DFT results

With G0W0@r2SCAN, we obtain for InSiTe3 [R-3, no. 148] a calculated E_g (G0W0) of 1.43 eV.
Calculations on the lithium cadmium oxide Li2Cd3O4 [R-3m, no. 166] (against: water) with G0W0@r2SCAN yield a calculated E_g (G0W0) of 2.06 eV.
Calculations on TbBi2O4Cl [P4/mmm, no. 123] with G0W0@r2SCAN (remark: 4f levels left out) yield a calculated E_g (G0W0) of 2.82 eV.
Calculations on the barium strontium oxide BaSr2O3 [Immm, no. 71] with G0W0@r2SCAN yield a calculated E_g (G0W0) of 4.60 eV.
Calculations on Nb2SbO6F [Imma, no. 74] with G0W0@r2SCAN yield a calculated E_g (G0W0) of 3.20 eV.
Calculations on Ge3SeS2 [P3m1, no. 156] with G0W0@r2SCAN yield a calculated E_g (G0W0) of 0.73 eV.
Calculations on the strontium gallium oxide SrGa4O7 [C2/c, no. 15] with G0W0 for the filled bands (from r2SCAN, with r2SCAN's spin-orbit coupling) yield a calculated E_g (G0W0) of 5.21 eV, a G0W0 upper valence band width of 6.74 eV and a calculated excess of E_g over the width of the uppermost valence manifold at the G0W0 level of -1.53 eV.
Calculations on Ag2HgSnTe2S2 [C2, no. 5] with G0W0@r2SCAN yield a calculated E_g (G0W0) of 0.49 eV.
Calculations on tetragonal strontium hafnate with G0W0@r2SCAN yield a calculated E_g (G0W0) of 6.42 eV. As measured, SrHfO3 (cubic perovskite, Pm-3m) has a band gap of 6.1 eV.
With G0W0@r2SCAN, we obtain for RbBaPS4 [Pnma, no. 62] a calculated E_g (G0W0) of 4.23 eV.
With G0W0@r2SCAN, we obtain for Cd2SiO4 [Pnma] (atoms: as cut) a calculated E_g (G0W0) of 4.31 eV.
With G0W0@r2SCAN, we obtain for the strontium bismuth telluride SrBi2Te4 [R-3m, no. 166] a calculated E_g (G0W0) of 1.22 eV.
Calculations on ZnBeO2 [I-42d] with G0W0@r2SCAN yield a calculated E_g (G0W0) of 5.51 eV.
Calculations on Mg2Al2Po5 [P-3m1] with G0W0@r2SCAN yield a calculated E_g (G0W0) of 0.43 eV.
Calculations on bismuth niobate [Pbcn, no. 60] with G0W0@r2SCAN yield a calculated E_g (G0W0) of 3.93 eV. As measured, BiNbO4 (phase not stated) has a band gap of 2.6 eV.
With G0W0@r2SCAN, we obtain for Hg2Nb2O7 pyrochlore a calculated E_g (G0W0) of 1.90 eV. In experiments on it, the band gap is 1.8 eV.
Calculations on the strontium scandium oxide Sr3Sc2O6 [I4/mmm, no. 139] with G0W0@r2SCAN yield a calculated E_g (G0W0) of 4.69 eV.